We ran r²SCAN on the scandium rhodium platinum boride Sc2Rh4Pt2B in I4/mmm, no. 139 and found that its electric field gradient Vzz at Pt is -10.7 ×10²¹ V/m², its Pt quadrupolar asymmetry parameter ηQ is 0.00 and its electric field gradient Vzz at B is 0.17 ×10²¹ V/m².
We ran r²SCAN on the radium europium bismuth oxide Ra2EuBiO6 in C2/m, no. 12 and found that its electric field gradient Vzz at Ra is -1.58 ×10²¹ V/m², its Ra quadrupolar asymmetry parameter ηQ is 0.56, its electric field gradient Vzz at Bi is -0.48 ×10²¹ V/m², its Bi quadrupolar asymmetry parameter ηQ is 0.27, its absolute value of eQV_zz/h at the bismuth nucleus is 4.89 MHz and its highest pure quadrupole resonance frequency of bismuth is 0.811 MHz.
When the barium iridium gold iodide Ba4IrAuI2 in P2/m, no. 10 is calculated with r2SCAN+rVV10, the electric field gradient Vzz at Ir is -6.60 ×10²¹ V/m², the Ir quadrupolar asymmetry parameter ηQ is 0.27, the absolute value of eQV_zz/h at the iridium nucleus is 130 MHz, the highest pure quadrupole resonance frequency of iridium is 65.9 MHz, the electric field gradient Vzz at Au is 12.0 ×10²¹ V/m² and the Au quadrupolar asymmetry parameter ηQ is 0.78.
We ran r²SCAN on the barium platinum gold arsenide BaPtAuAs2 in P4/nmm, no. 129 and found that its electric field gradient Vzz at Au is -2.26 ×10²¹ V/m² and its Au quadrupolar asymmetry parameter ηQ is 0.00.
When the Y-Au-Ga compound Y2Au4Ga5 in Fmmm, no. 69 is calculated with r²SCAN, the electric field gradient Vzz at Au is -8.23 ×10²¹ V/m², the Au quadrupolar asymmetry parameter ηQ is 0.54, the absolute value of eQV_zz/h at the gold nucleus is 109 MHz and the highest pure quadrupole resonance frequency of gold is 57.0 MHz.
When RhPd3Pt2 in P4/mmm is calculated with r²SCAN, the electric field gradient Vzz at Pt is -0.65 ×10²¹ V/m² and the Pt quadrupolar asymmetry parameter ηQ is 0.00.
We ran r²SCAN on the V-Pd-Pt compound V2PdPt in Cmmm, no. 65 and found that its electric field gradient Vzz at Pt is 4.80 ×10²¹ V/m² and its Pt quadrupolar asymmetry parameter ηQ is 0.14.
We ran r²SCAN on the La-Ag-Au compound LaAgAu2 in Pmmn, no. 59 and found that its electric field gradient Vzz at Au is 12.6 ×10²¹ V/m², its Au quadrupolar asymmetry parameter ηQ is 0.76, its absolute value of eQV_zz/h at the gold nucleus is 166 MHz and its highest pure quadrupole resonance frequency of gold is 90.8 MHz.
We ran r2SCAN+U on the cesium nickel iridium fluoride CsNiIrF6 in Imma, no. 74 and found that its electric field gradient Vzz at Ir is 11.9 ×10²¹ V/m², its Ir quadrupolar asymmetry parameter ηQ is 0.04, its absolute value of eQV_zz/h at the iridium nucleus is 236 MHz and its highest pure quadrupole resonance frequency of iridium is 118 MHz.
We ran r²SCAN on LaYGaGe in Amm2 and found that its electric field gradient Vzz at La is -3.47 ×10²¹ V/m², its La quadrupolar asymmetry parameter ηQ is 0.73, its absolute value of eQV_zz/h at the lanthanum nucleus is 17.3 MHz, its highest pure quadrupole resonance frequency of lanthanum is 3.49 MHz, its electric field gradient Vzz at Y is 0.90 ×10²¹ V/m² and its Y quadrupolar asymmetry parameter ηQ is 0.03.
We ran r²SCAN on the La-Ir-Zn compound LaIrZn11 in C2/m, no. 12 and found that its electric field gradient Vzz at Ir is -3.77 ×10²¹ V/m² and its Ir quadrupolar asymmetry parameter ηQ is 0.20.
When the gold antimonide AuSb2 in P-3m1, no. 164 is calculated with r2SCAN+rVV10, the electric field gradient Vzz at Au is 4.03 ×10²¹ V/m², the Au quadrupolar asymmetry parameter ηQ is 0.00, the absolute value of eQV_zz/h at the gold nucleus is 53.2 MHz and the highest pure quadrupole resonance frequency of gold is 26.6 MHz.